Computed values

O on C's site with added H near the interface of nitrided SiO2 on the polar faces of 4H-SiC, 6.8 Å deep on the 4H-SiC side of interface 1, nitrided SiO₂/Si-face 4H-SiC(0001) / r²SCAN (remark: one site in one model; not checked against measurements) / detachment energy of hydrogen as a free atom, with the charge state staying at +2: -0.47 eV